Calculated properties

r2SCAN, with independent particles run on monoclinic ZrHf2O [Cc], gap: HSE06 finished: thickness for OD 3 at 193 nm = 59 nm, thin-film refractive index (n) at λ = 193 nm = 1.68, film k at 193 nm = 1.83
r2SCAN, with independent particles run on Sc4SnS2 [Cmcm], gap: HSE06 finished: thickness for OD 3 at 193 nm = 64 nm, thin-film refractive index (n) at λ = 193 nm = 1.50, film k at 193 nm = 1.70